crystal & symmetry & case & measured & functional & remark & result \\
\hline
TiTaSi$_{2}$ & P-6m2, No. 187 & - & - & DFT-LDA & - & bulk modulus 175 GPa \\
wurtzite cadmium(II) sulfide & P6$_{3}$mc, No. 186 & +4.5% shear strain between [11-20] and [0001] & unstrained CdS (P63mc): electron mass = 0.21 m_e (average weighted mass) & DFT (PBE) & - & mean electron effective mass 0.12 m_e \\
Nb3Sb & Pm-3n & +1% biaxial strain in the (111) plane & unstrained Nb3Sb (A15, Pm-3n): band gap = 0 eV (a metal, no gap) & r2SCAN+rVV10 & - & calculated band gap 0.00 eV \\
PbAl2SnO6 & P4/mmm & - & - & MACE-MPA-0 (machine-learned potential) & - & lowest optical phonon at the zone centre (negative if imaginary) -167.9 cm⁻¹ \\
TiSi$_{2}$C$_{3}$ & Cmc2$_{1}$, No. 36 & - & - & GLLB-SC & - & mean electron effective mass 0.59 m_e \\
LaZnTl & P63/mmc & - & - & DFT-LDA & - & density of states within about 0.2 eV of the Fermi level 0.637 states/eV per atom \\
ScYO$_{3}$ & R3c, No. 161 & - & - & DFT (PBEsol) & - & lowest optical phonon at the zone centre (negative if imaginary) 166.7 cm⁻¹ \\
TiTe$_{2}$ (titanium(IV) telluride) & - & isolated sheet & - & WC & without LO-TO splitting & highest zone-center phonon frequency 264 cm-1 \\
HfO2 & Pca21 & - & HfO2 (phase not stated): smallest direct gap = 5.9 eV & PBE0 & - & calculated smallest direct gap 7.031 eV \\
In2GaAlSe6 & P-6m2 & - & - & HSE03 & doubtful: the step to a band edge, which was taken from another method's bands, may not hold here & calculated band gap 0.00 eV \\
TiBiLa$_{2}$O$_{6}$ & R3, No. 146 & - & - & DFT (PBE) & - & net magnetic moment 0.10 μB/atom \\
VOBr & - & sheet, +1.5% biaxial strain in its plane & - & DFT (PBEsol) & - & density of states within about 0.2 eV of the Fermi level 0.791 states/eV per atom; spin polarisation near the Fermi level 98.67 %; largest spin moment on one atom 1.495 μB; energy relative to the unstrained cell 4.686 meV/atom; mean in-plane stress, positive in tension 2.383 N/m \\